Simulation summary

formula  space group  system  method  remark  result
ferroelectric t-KNbO₃(001) (P4mm) between (001)-oriented rhodium plates with no voltage across them  -  16-cation-plane film, NbO₂-terminated at the bottom and KO-terminated at the top, Rh (fcc) strained to the film in-plane lattice, sharp interfaces, single domain, polarization up toward the top electrode, plane numbering starting at the interface the polarization points away from  r2SCAN+rVV10  not checked against measurements  mean Bader charge per cation in cation plane 13 2.85 e; mean Bader charge per cation in cation plane 14 0.83 e; mean Bader charge per cation in cation plane 15 2.80 e; mean Bader charge per cation in cation plane 16 0.78 e
formation of NiCl₂(CO)₃ from Ni(CO)₃ and Cl₂ by gas-phase oxidative addition  -  -  ωB97X-D3(BJ)  -  S(products) − S(reactants) at 298 K and 1 bar -99.3 J/(mol K); vibrational zero-point term in Δ_rH -2.1 kJ mol⁻¹
bare wurtzite ZnO(10-10)  -  reaction AlMe2(OiPr) → AlMe(OiPr)* + Me* (dissociative adsorption), 1.34 nm² cell  rev-vdW-DF2//r2SCAN+rVV10  not checked against measurements  E_ads before reaction (negative = bound) -2.80 eV; E_rxn (product vs. separated reactants) -3.30 eV
CNb  Fm-3m, #225  Sb interstitial migration  r2SCAN meta-GGA  -  Q_B(Sb, TS) from Bader charge analysis 0.56 e; transition-state antimony magnetic moment 0 Bohr magnetons; relaxation volume at the saddle point 32.2 Å3; shortest Sb-C interatomic distance at the saddle point 2.09 Å; shortest Sb-Nb interatomic distance at the saddle point 2.41 Å
amorphous SiO2 with 4.1 OH per nm²  -  C atom (in C12H34N4Zr; bonded to 3 H and N; one of 4 alike) of reacted Zr(NEtMe)4 (turned into C12H34N4Zr (with H2 from the slab, on O)), coverage 0.69 per nm²  PBEsol ΔSCF on r2SCAN+rVV10 geometries  not checked against measurements; one small patch, and a learned potential made the glass; the surface is metastable, as it has a lower form; other products may be lower  ΔBE C 1s vs. isolated Zr(NEtMe)4 molecule (C bonded to 3 H and N, 4-atom average) 0.67 eV
Ge substituting for Al at the Σ3 (111)[1-10] symmetric tilt grain boundary in CsCl-type NiAl  -  one solute atom per 0.57 nm²  r2SCAN meta-GGA  not checked against measurements  E_seg at the most stable segregation site, relative to a substitutional site in bulk NiAl (negative if bound) -0.32 eV
gas-phase adduct of W(OH)F₅ with H₂O preceding protonolysis to W(OH)₂F₄ and HF  -  singlet state  r2SCAN-D4//ωB97X-D3(BJ)  not checked against measurements  ΔH(298 K) relative to separated reactants -48.3 kJ mol⁻¹
initially bare ZrN(100), after replacing 4.8 N per nm² by 2 O each  -  removal of one surface atom as Zr(g), 0.84 nm² surface cell  RPBE//r2SCAN+rVV10  not checked against measurements; a rebuilt layer, which a real surface needn't reach; an upper bound  removal energy at the easiest site found, with any ligands taken from the surface 6.66 eV
AlH(CH3)2 adsorbed on Al-terminated RuAl(100) precovered with 1.9 chd per nm²  -  1.61 nm² cell, chd: 1,3-cyclohexadiene  rev-vdW-DF2  this method missed its lab check on clean surfaces  binding energy to the surface (negative if bound) -2.06 eV
amorphous indium gallium zinc oxide with an atomic ratio of In:Ga:Zn = 3:2:1  -  O atom (bonded to 2 In and 1 Ga; 2.91 Å from the defect) at an O vacancy holding one H (charge +1; as H on metal; the missing O was bonded to 2 In and 1 Ga; nearest metals Ga at 1.8 Å, In at 2.2 Å, In at 2.3 Å, In at 3.6 Å and Ga at 3.7 Å)  LAK on r2SCAN geometries  such values missed their lab check; a learned potential made the glass  ¹⁷O NMR quadrupolar coupling parameter C_Q 4.06 MHz
gaseous InMe(OEt)  -  name: ethoxo(methyl)indium  G0W0@ωB97X-D3(BJ)//ωB97X-D3(BJ)  not checked against measurements  IE of occupied level 13, numbered from the top with degenerate levels merged 15.7 eV; IE of occupied level 14, numbered from the top with degenerate levels merged 19.6 eV; IE of occupied level 15, numbered from the top with degenerate levels merged 21.8 eV; IE of occupied level 16, numbered from the top with degenerate levels merged 23.2 eV; IE of occupied level 17, numbered from the top with degenerate levels merged 23.3 eV; IE of occupied level 18, numbered from the top with degenerate levels merged 24.2 eV
amorphous Ta₄N with one added Na atom  -  geometry-optimized from the largest cavities, site average  r2SCAN meta-GGA  not checked against measurements; a learned potential made the glass  formation energy in the Na-rich limit (bulk Na reference) 2.49 eV
Zn diffusion along the Σ17 (410)[001] symmetric tilt grain boundary in fcc Cu  -  -  DFT (PBEsol)  the same calculation in r2SCAN missed its lab check  activation enthalpy of diffusion in the [001] direction, including any defect formation enthalpy 0.67 eV; activation enthalpy of diffusion in the [1-40] direction, including any defect formation enthalpy 1.37 eV
O vacancy with 2 N in place of 2 O beside it near the interface of orthorhombic Hf0.5Zr0.5O2(100) on amorphous Al2O3  -  in the amorphous Al₂O₃, 0.0 Å away from interface 1  HISS  one site in one model; involves a charge at which two N have bonded as N2 or its anion; includes a wider rearrangement of the stack; the same calculation in HSE06 missed its lab check  defect charge transition energy (+4/+2) above the valence band edge of orthorhombic Hf₀.₅Zr₀.₅O₂ 2.91 eV
hydroxylated β-Ga₂O₃(010) at a terminal OH coverage of 5.8 nm⁻² and a bridging OH coverage of 5.8 nm⁻²  -  surface O atom (bonded to 2 Ga, and to Ga of the adsorbate; 1.8 Å below the adsorbate-free surface's top heavy atom) beside the adsorbed product of the step O-GaEt2* + H2O → O-GaEt(OH)* + C2H6 (earlier: GaEt3 binds at O-H and loses Et as C2H6), adsorbed at a surface density of 0.73 × 10¹⁴ per cm²  r2SCAN ΔSCF on r2SCAN+rVV10 geometries  its lab check passed, but had no case like this; the product may have lower forms  O 1s core-level binding energy (CLBE, from the surface's pre-adsorption vacuum level, aligned to one measured peak) 536.05 eV; ΔBE(O 1s) vs. the substrate peak 0.31 eV; initial-state term of ΔE_B(O 1s) relative to the substrate line 0.16 eV; relaxation contribution to the O 1s chemical shift with respect to the substrate peak 0.15 eV
NbSi₂  P6₂22, #180  vacancy-mediated migration of Mo, occupying the Nb lattice site, associated with a missing Nb atom  PBEsol on r2SCAN geometries  not checked against measurements; an upper bound; activation energies built on it missed their lab check  migration energy along [001] 5.16 eV; upper bound on the barrier to 3D long-range migration, E_m 5.24 eV; highest saddle-point energy for solute jumps, relative to the most stable solute–vacancy pair 5.14 eV
reactant complex (RC) for RhCl₃ + CH₃C(O)OH → Rh(CH₃C(O)O)Cl₂ + HCl (protolysis, gas phase)  -  singlet state  ωB97X-D3(BJ)  -  r_H–Cl (bond formed during the reaction) 2.11 Å; H-Cl Mayer bond order (bond formed by the reaction) 0.14
Si(100)-(2×1), with one Cl on each dimer atom  -  one impact of a neutral 50 eV Ar atom, incident at 55° from the normal, on a line that passes 0.91 Å from Cl 1.9 Å above the top and 1.65 Å from Si 1.2 Å below the top, slab at 0 K  r2SCAN molecular dynamics  one trajectory, not a mean  kinetic energy of the remaining atoms at the end of the simulation (602 fs) 8.20 eV; final potential energy gain after 602 fs 15.72 eV; cumulative energy removed by heat-bath damping at the end of the run (t = 602 fs) 16.93 eV
fluorinated monoclinic ZrO₂(-111) surface at a F coverage of 18.0 nm⁻²  -  reaction Zr(NH2)2* + 2 F* → Zr vacancy + ZrF2(NH2)2(g) at a top Zr atom (originally bonded to 6 F; already out on the surface, 6.4 Å from its lattice site), after surface restructuring, in a cell of 1.33 nm²  RPBE//r2SCAN+rVV10  not checked against measurements; a state may be metastable; includes a rearrangement of the surface; the surface has many rebuilt forms, and lower ones may exist; the surface is metastable, as it has a lower form  desorption energy of the etching product -0.43 eV
anatase-type TiO₂ containing 2 interstitial H and 1 Ti-site Pb for every 16 formula units  -  most stable configuration found, fully relaxed cell, C2 symmetry  r2SCAN+rVV10  not checked against measurements  VBM O fraction 0.65; VBM Pb fraction 0.27; VBM Ti fraction 0.08; Ti-projected weight of the conduction band edge 0.96
aqueous oxidation of the Si-P bond of Si(OH)3-PH2 (a cluster model of phosphorus-doped silicon) by HO2⁻  -  stepwise oxidative pathway, 1 M etchant, 3 added explicit waters  r2SCAN-D4/SMD//B3LYP-D4  this method missed its lab check  effective activation Gibbs energy at 25 °C (maximum rise above the lowest preceding minimum, reactants included) 42.3 kJ mol⁻¹; log10(k_Eyring/s⁻¹) per bond at 25 °C with 1 mol/L etchant 5.4
w-AlN  -  Ge replacing Al adjacent to an Al monovacancy, charge -1, spin 1/2, about Cs symmetry, nucleus: N with 3 Al at 1.79 to 1.80 Å, 3.4 Å from the atom with the most spin, mean of 2 alike  r2SCAN on HSE06 geometries  the sign means little, as η is near 1  ¹⁴N quadrupole coupling constant e²qQ/h -0.34 MHz
Al(C2H5)Cl2 adsorbed on Al/Cu-terminated η2-CuAl(001) (axes b < c < a)  -  -  RPBE//rev-vdW-DF2  the same calculation in rev-vdW-DF2 missed its lab check on binding energies  adsorption free energy in the harmonic approximation at 200 °C and 10 Pa 0.15 eV; adsorption free energy in the harmonic approximation at 300 °C and 10 Pa 0.42 eV; adsorption free energy in the harmonic approximation at 400 °C and 10 Pa 0.69 eV
Ga substituting for As near the interface of Al₂O₃ with As-terminated GaAs(001)  -  6.5 Å into the GaAs from interface 2, the lower As-terminated (001) face of GaAs against Al2O3, at a site bonded to 4 Ga  HISS  one site in one model; not converged with the cell's size; the same calculation in HSE06 missed its lab check  Fermi level position above the GaAs VBM where the stable charge state changes between +1 and 0 0.08 eV; Fermi level position above the GaAs VBM where the stable charge state changes between 0 and -1 0.59 eV
one H atom on freestanding h-BN monolayer with a V_B defect having its 3 rim sites occupied by substitutional O  -  -  HSE06-D3(BJ) on r2SCAN+rVV10 geometries  r2SCAN+rVV10 missed the one such barrier measured; the atom probably desorbs more easily than it passes; partly strain, at r2SCAN+rVV10's lattice constant  barrier to cross the sheet from the site where it first adsorbs 1.28 eV
rearranged amorphous Al₂O₃ with OH, then modified by adding 5.4 HF per nm²  -  recoil ejection of H2O from the surface, single trajectory, 1.136 eV kick to the whole H₂O along the outward normal, not covalently bound, O 0.96 Å below the topmost atom, 1.11 nm² surface cell at 0 K  r2SCAN molecular dynamics  may be off, as the trajectory didn't conserve energy well; a learned potential made the glass  change in potential energy ΔU at t = 155.8 fs 0.93 eV
luzonite Ga₀.₇₅Al₀.₂₅As  P-43m, #215  La replacing Ga, ordered structure, atoms exchanged with the bulk elements  HSE06 hybrid DFT  a hybrid suits this metal reservoir poorly; not checked against measurements  formation energy ΔE_f with the Fermi level at the center of the bandgap 0.16 eV; equilibrium charge state for a mid-gap Fermi level 0.00 e; energy of formation for net charge 0 with the electron chemical potential at the VBM 0.16 eV
hexagonal GaN  -  F replacing N adjacent to Mn replacing Ga, charge +1, spin 5/2, about Cs symmetry, nucleus: Mn with 3 N at 2.02 to 2.03 Å and 1 F at 2.29 Å, part of the defect and with the most spin  DD-PBE0 on HSE06 geometries  -  integrated spin magnetization in the atom's Voronoi volume 4.552 electrons
O₂(ads) → 2 O(ads) on acac-covered Rh(211) (1.7 ligands nm⁻²)  -  1.78 nm² cell, acac: acetylacetonate  harmonic transition-state theory on r2SCAN+rVV10//rev-vdW-DF2  the same calculation in rev-vdW-DF2 missed its lab check on clean surfaces' barriers; any barrier to entering the layer is left out; the slab's lower magnetic state isn't used  decadic logarithm of the reactive sticking coefficient at 300 °C in the absence of blocking by the layer 0.0
monoclinic HfO₂  -  Ta replacing Hf adjacent to Y replacing Hf, charge -1, spin 1/2, about C1 symmetry, nucleus: Hf with 7 O at 2.01 to 2.28 Å, 3.4 Å from the atom with the most spin  HSE06 hybrid DFT  hardly checked against measurements for such a metal; the isotropic part lacks core polarization  principal component of A(¹⁷⁷Hf) with the smallest absolute value 3.64 MHz; ¹⁷⁷Hf A-tensor eigenvalue of intermediate magnitude 4.53 MHz; ¹⁷⁷Hf principal hyperfine coupling constant (largest in magnitude) 5.82 MHz
monoclinic O₂Zr  P2₁/c, #14  Ni replacing Zr, charge +2, spin 1, about C1 symmetry, nucleus: O with 3 Zr at 2.03 to 2.21 Å, 2.79 Å from the atom with the most spin  HSE06 hybrid DFT  a lower, rearranged state exists; the sign means little, as η is near 1  eQV_zz/h at the ¹⁷O nucleus -1.13 MHz; EFG asymmetry parameter η 0.93
the third intermediate in the aqueous cleavage of the Si-O bond of Si(OH)2F-OSiH3 (a cluster model of SiO2) by water  -  4 further explicit waters, in pure water, associative path; at this point: adduct  ωB97M-V/SMD//B3LYP-D4  -  WBI of the Si–O bond to the leaving group 0.40; IAO atomic charge at the Si centre 1.92 e; leaving-oxygen IAO charge -0.88 e